First-principles data

HSE predicts that MgWC2 in P63/mmc (no spin) has a computed band gap E_g of 0.00 eV.
r²SCAN predicts that the (101̄4) surface of Br6 Cl8 Sr1 W6 in R3̄ has a surface energy γ of 0.19 J/m².
r²SCAN gives the (100) surface of CoSbSe in P213 (no spin) an E_vac − E_VBM of 4.97 eV.
GGA-PBEsol gives Y4Sc3Mg in P-6m2 a B_0 of 45 GPa.
r²SCAN gives Li2Ta2TeSe3 in P3m1 a B_0 of 69 GPa.
r2SCAN+rVV10 gives SiS2-type beryllium dichloride a total magnetic moment per atom of 0.00 Bohr magnetons per atom.
PBEsol, quasi-harmonic to first order gives Be5 Mg6 O24 Si6 Zn1 in P1 a mean linear thermal expansivity at 300 K calculated with the PBEsol functional of 2.1 ppm/°C, an average linear thermal expansion coefficient from 300 to 1000 K calculated with PBEsol of 4.1 ppm/°C, a Grüneisen γ (PBEsol, 300 K) of 0.33 and an α_V B_T (300 K, PBEsol) of 0.81 MPa/K.
G₀W₀@r2SCAN gives As1 S1 Sc2 in P4/mmm a G0W0 quasiparticle lifetime of electrons 2 eV above the Fermi level of 2.9 fs, a G₀W₀ IMFP for 2 eV electrons of 0.7 nm, a G₀W₀ IMFP for 5 eV electrons of 0.7 nm, a G0W0 hole lifetime at 2 eV of 16.4 fs and an inelastic mean free path (IMFP) of 2 eV holes from G₀W₀ of 9.2 nm.
r²SCAN gives Cs2 Te3 in Cmc2₁ a high-frequency dielectric constant ε_∞ (r2SCAN) of 6.45.
perturbation theory (r2SCAN) predicts that ordered NaIn₀.₅Al₀.₅Sn₂ in Cc (temperature: 900, bands: hse06, carriers: electrons, doping: 19) has an electronic dielectric constant supplied to AMSET of 19.9.
r2SCAN, calibrated predicts that F12 Sb2 Sn1 in Pa3̄ has an IS (119Sn) of 4.74 mm/s.
G₀W₀@r2SCAN (with r2SCAN's spin-orbit coupling added) predicts that Bi1 O3 Y1 in R3̄ has a computed G0W0+SOC direct band gap of 5.40 eV and a computed difference between the direct and fundamental band gaps (G0W0+SOC) of 0.39 eV.
r2SCAN+U predicts that nickel(II) metavanadate (NiV₂O₆) in C2/c has a phonon mean free path at 50% cumulative lattice thermal conductivity at 300 K (BTE, r2SCAN+U) of 7.3 nm and a four-phonon contribution to the total scattering rate of heat-carrying phonons at 300 K (BTE, r2SCAN+U) of 24.0 %.
phonons alone in r2SCAN, at 300 K predicts that N3 Si1 Ti4 in P6₃/mmc has an electron λ_mfp (300 K, r2SCAN, any SOC correction applied) of 3.4 nm and a phonon-limited electrical resistivity at 300 K of 36.88 uOhm cm.
GGA-PBEsol gives Ag1 Dy1 Rh1 Sc1 in F4̄3m an average volume per atom of 19.3 Å^3/atom.
HSE06+D3 gives Ge4 Mg1 Te2 in R3̄m a mass per unit volume of 5.35 g/cm^3 and a signed distance to the hull of all other phases (positive above) of 75 meV per atom.
DD-r2SCANH with spin-orbit coupling gives As2SeS2 in Pmn21 a computed band gap E_g of 3.02 eV. In experiments on As2SeS2 (amorphous), the optical gap is 1.79 eV (298 K, glass; edge at 15% transmission, 0.178 cm thick (absorption about 8 cm-1), optical transmission).
r²SCAN gives Hf3 V1 in Cmcm a total magnetic moment per atom of 0.00 Bohr magnetons per atom.
r²SCAN predicts that Fe1 Ga2 Mn1 Ru2 in P3̄m1 has a B_0 of 177 GPa.
r²SCAN gives the (1 1 0) surface of silver metaniobate (AgNbO₃) in Pmc2₁ a surface energy γ of 0.90 J/m².
r²SCAN gives Al4 La1 Sb5 in P3m1 a mass per unit volume of 4.58 g/cm^3, a signed distance to the hull of all other phases (positive above) of 121 meV per atom and a cohesion energy of 3.50 eV/atom.
HSE predicts that Cs1 Hg1 P1 in Cmcm has a computed minimum direct band gap of 1.58 eV and a computed band gap with SOC of 0.97 eV.
r²SCAN gives the (0 1 0) surface of O4 Sb1 Y1 in C2/c a surface energy γ of 0.96 J/m².
r2SCAN+rVV10 predicts that Cu3Au-type ZrPt₃ has a mass per unit volume of 17.45 g/cm^3, a signed distance to the hull of all other phases (positive above) of 13 meV per atom, a cohesion energy of 7.19 eV/atom and a DOS at E_F of 0.106 per eV per atom.
r²SCAN predicts that the (1 1 1̄) surface of Cd2 O3 Tl2 in P2₁/c has a surface energy γ of 0.21 J/m².
HSEsol predicts that Al1 Cs1 Te4 Zn2 in P2/c has a total magnetic moment per atom of 0.00 Bohr magnetons per atom.
HSE gives Ni3 O7 Zn1 in R3̄ a computed band gap E_g of 2.68 eV.
r²SCAN gives Hf1 N4 Sc3 in P6₃/mmc a v_F (rms) of 3.40 10⁵ m/s, a plasma frequency ω_p along a of 3.07 eV, a ħω_p,b of 3.07 eV and a c-axis plasma energy ħω_p of 1.59 eV.
AMSET without the carriers' screening of phonons (r2SCAN's bands fitted to HSE06's, with spin-orbit coupling) gives Au2 Ba1 Bi4 Cu1 La1 Th1 in Cc (temperature: 300, bands: hse06, carriers: holes, doping: 19) an AMSET-predicted Seebeck coefficient α at n_h = 10¹⁹ cm⁻³ and T = 300 K of 238 μV K⁻¹, a p-type PF_max (AMSET, 300 K) of 32.2 μW/(cm K²), an AMSET best-axis power factor S²σ at optimal hole doping at 300 K of 52.6 μW/(cm K²), a p-type power factor anisotropy at 300 K (AMSET, best-axis peak over worst-axis value at the same doping) of 3.3 and a p-type zT_max at 300 K for an assumed κ_lat of 0.44.
r2SCAN with the gap of HSE06, with independent particles predicts that N6 Sc2 Zr3 in C2/m has a 248 nm k value of the film of 1.15 and a n (film, λ = 248 nm) of 2.53.
HSE predicts that Ca1 O6 Pt3 in Immm has a computed minimum direct band gap of 0.61 eV.
r²SCAN gives WC-type technetium monocarbide a total magnetic moment per atom of 0.00 Bohr magnetons per atom.